1. Lu6In3PN2 (space group C2/m): HSE12s V/N 21 Å³ per atom